Computed values

r2SCAN meta-GGA gives the complex formed by a W atom occupying a Hf lattice site and interstitial H in monoclinic HfO<sub>2</sub> (net spin 2 μB at charge -1 and 1 μB at charge -2, in a metastable form at charge -1) (remark: the host also self-traps holes; from an extrapolated curve; such barriers missed their lab check, and real ones can be far lower) a Marcus barrier height for hole trapping at the defect with charge -2 of 1.52 eV. r2SCAN meta-GGA gives a Ti vacancy in tetragonal TiSrO<sub>3</sub> (I4/mcm) (net spin 1 μB at charge -1 and 0 μB at charge -2, in a metastable form at charge -2) (remark: one charge is never the lowest (negative U); depends on the cell's size; may include a distortion of the host itself; from an extrapolated curve; such barriers missed their lab check, and real ones can be far lower) a Marcus barrier for electron capture in charge state -1 of 0.00 eV, a classical hole trapping barrier from configuration-coordinate potential energy curves, defect charge -2 before capture of 0.00 eV and a Marcus barrier height for hole trapping at the defect with charge -2 of 0.01 eV. DD-r2SCAN gives an Y atom occupying a Ge lattice site in alpha-quartz GeO<sub>2</sub> (P3<sub>1</sub>21) (net spin 2 μB at charge +1 and 1 μB at charge 0) (remark: it has rearranged away from the named sites; the same atoms are lower as another defect; the spin is unsure; a real capture probably passes through an excited state; one vibration describes it poorly; such barriers missed their lab check, and real ones can be far lower) a Marcus barrier for electron capture in charge state +1 of 1.76 eV and a Marcus barrier height for hole trapping at the defect with charge 0 of 0.07 eV. HSE06 hybrid DFT predicts that the complex formed by a substitutional Al impurity and a substitutional In impurity in c-Si (net spin 0 μB at charge 0 and 1 μB at charge -1) (remark: such barriers missed their lab check, and real ones can be far lower) has a Marcus barrier for electron capture in charge state 0 of 0.09 eV and a Marcus barrier height for hole trapping at the defect with charge -1 of 0.19 eV. HISS gives a Pt atom occupying an Al lattice site in α-Al<sub>2</sub>O<sub>3</sub> (R-3c) (net spin 0 μB at charge +1 and 1 μB at charge 0) (remark: such barriers missed their lab check, and real ones can be far lower) a Marcus barrier for electron capture in charge state +1 of 1.32 eV, a classical hole trapping barrier from configuration-coordinate potential energy curves, defect charge 0 before capture of 1.51 eV and a Marcus barrier height for hole trapping at the defect with charge 0 of 1.15 eV. r2SCAN meta-GGA gives the complex formed by a C atom occupying an O lattice site and an O vacancy in β-Ga<sub>2</sub>O<sub>3</sub> (C2/m) (on the O site with 3 Ga neighbours at a mean 1.91 Å and the O site with 4 Ga neighbours at a mean 2.01 Å, net spin 1 μB at charge -1 and 0 μB at charge -2, in a metastable form at charge -2) (remark: one charge is never the lowest (negative U); the host also self-traps holes; such barriers missed their lab check, and real ones can be far lower) a Marcus barrier height for hole trapping at the defect with charge -2 of 1.18 eV. HSE06 hybrid DFT predicts that P on Si's site next to P on Si's site in α-quartz SiO2 (P3221) (net spin 1 μB at charge +1 and 0 μB at charge 0) (remark: one charge is never the lowest (negative U); one vibration describes it poorly; such barriers missed their lab check, and real ones can be far lower) has a Marcus barrier for electron capture in charge state +1 of 0.42 eV, a classical hole trapping barrier from configuration-coordinate potential energy curves, defect charge 0 before capture of 0.63 eV and a Marcus barrier height for hole trapping at the defect with charge 0 of 0.23 eV. r2SCAN meta-GGA predicts that a N atom occupying an O lattice site in anatase TiO<sub>2</sub> (net spin 0 μB at charge +5 and 1 μB at charge +4) (remark: it has rearranged away from the named sites; one charge is never the lowest (negative U); the host also self-traps holes; from an extrapolated curve; such barriers missed their lab check, and real ones can be far lower) has a Marcus barrier height for hole trapping at the defect with charge +4 of 0.00 eV. r2SCAN meta-GGA gives a C atom occupying an O lattice site in hexagonal La<sub>2</sub>O<sub>3</sub> (P-3m1) (net spin 2 μB at charge 0 and 1 μB at charge -1) (remark: the host also self-traps holes; such barriers missed their lab check, and real ones can be far lower) a Marcus barrier height for hole trapping at the defect with charge -1 of 0.93 eV. DD-r2SCAN gives As on O's site in monoclinic ZrO2 (P21/c) (on the O site with 3 Zr neighbours at a mean 2.09 Å, net spin 0 μB at charge +5 and 1 μB at charge +4, in a metastable form at charge +4) (remark: it has rearranged away from the named sites; one charge is never the lowest (negative U); such barriers missed their lab check, and real ones can be far lower) a Marcus barrier for electron capture in charge state +5 of 0.59 eV. r2SCAN meta-GGA gives interstitial H in zinc-blende GaP (F-43m) (net spin 1 μB at charge 0 and 0 μB at charge -1, in a metastable form at charge 0) (remark: one charge is never the lowest (negative U); the carrier changes its orbital on the way; such barriers missed their lab check, and real ones can be far lower) a Marcus barrier height for hole trapping at the defect with charge -1 of 0.00 eV. r2SCAN meta-GGA predicts that the complex formed by an O atom occupying an As lattice site and an As vacancy in zinc-blende GaAs (F-43m) (net spin 0 μB at charge +2 and 1 μB at charge +1, in a metastable form at charge +2) (remark: one charge is never the lowest (negative U); one vibration describes it poorly; such barriers missed their lab check, and real ones can be far lower) has a Marcus barrier for electron capture in charge state +2 of 0.08 eV, a classical hole trapping barrier from configuration-coordinate potential energy curves, defect charge +1 before capture of 0.06 eV and a Marcus barrier height for hole trapping at the defect with charge +1 of 0.04 eV. r2SCAN meta-GGA gives a substitutional Nb impurity in diamond (C) (net spin 0 μB at charge +1 and 1 μB at charge 0) (remark: other motions may carry the capture; such barriers missed their lab check, and real ones can be far lower) a Marcus barrier for electron capture in charge state +1 of 1.21 eV and a Marcus barrier height for hole trapping at the defect with charge 0 of 0.69 eV. HISS gives the complex formed by a Si atom occupying a Ga lattice site and interstitial F in ZnGaInO<sub>4</sub> (P2/m) (with its cations ordered, net spin 2 μB at charge +2 and 1 μB at charge +1) (remark: the same atoms are lower as another defect; the pair isn't bound at some charges; such barriers missed their lab check, and real ones can be far lower) a Marcus barrier for electron capture in charge state +2 of 0.78 eV, a classical hole trapping barrier from configuration-coordinate potential energy curves, defect charge +1 before capture of 0.09 eV and a Marcus barrier height for hole trapping at the defect with charge +1 of 0.10 eV. HSE06 hybrid DFT gives a W atom occupying a Si lattice site in beta-SiC (net spin 0 μB at charge +2 and 1 μB at charge +1) (remark: such barriers missed their lab check, and real ones can be far lower) a Marcus barrier for electron capture in charge state +2 of 0.49 eV, a classical hole trapping barrier from configuration-coordinate potential energy curves, defect charge +1 before capture of 0.47 eV and a Marcus barrier height for hole trapping at the defect with charge +1 of 0.47 eV. HISS predicts that the complex formed by a B atom occupying a Si lattice site and an O atom occupying a N lattice site in beta-Si<sub>3</sub>N<sub>4</sub> (P6<sub>3</sub>/m) (on the N site with 3 Si neighbours at a mean 1.73 Å, net spin 0 μB at charge 0 and 1 μB at charge -1) (remark: one charge is never the lowest (negative U); from an extrapolated curve; such barriers missed their lab check, and real ones can be far lower) has a Marcus barrier for electron capture in charge state 0 of 0.16 eV. DD-r2SCAN predicts that S on O's site in HfZrO4 (Pc) (on the O site with 2 Hf + 2 Zr neighbours at a mean 2.19 Å, net spin 1 μB at charge +5 and 0 μB at charge +4, in a metastable form at charge +4) (remark: it has rearranged away from the named sites; one charge is never the lowest (negative U); an unsure charge correction; one vibration describes it poorly; a lower structure may be missing; such barriers missed their lab check, and real ones can be far lower) has a Marcus barrier for electron capture in charge state +5 of 1.11 eV. r2SCAN meta-GGA gives Os on Al's site in wurtzite AlN (P63mc) (net spin 1 μB at charge +2 and 0 μB at charge +1) (remark: the carrier changes its orbital on the way; such barriers missed their lab check, and real ones can be far lower) a Marcus barrier height for hole trapping at the defect with charge +1 of 0.04 eV. HSE06 hybrid DFT gives the complex formed by a Ga atom occupying an In lattice site and an In vacancy in bixbyite In<sub>2</sub>O<sub>3</sub> (on the In site with 6 O neighbours at a mean 2.19 Å and the In site with 6 O neighbours at a mean 2.19 Å, net spin 3 μB at charge +2 and 2 μB at charge +1) (remark: the same atoms are lower as another defect; the carrier changes its orbital on the way; the host also self-traps holes; such barriers missed their lab check, and real ones can be far lower) a Marcus barrier height for hole trapping at the defect with charge +1 of 0.04 eV. HSE06 hybrid DFT gives Si on Zn's site next to a vacancy of O in wurtzite ZnO (P63mc) (net spin 1 μB at charge +3 and 0 μB at charge +2) (remark: one charge is never the lowest (negative U); the pair isn't bound at some charges; such barriers missed their lab check, and real ones can be far lower) a Marcus barrier for electron capture in charge state +3 of 0.03 eV, a classical hole trapping barrier from configuration-coordinate potential energy curves, defect charge +2 before capture of 0.01 eV and a Marcus barrier height for hole trapping at the defect with charge +2 of 0.01 eV.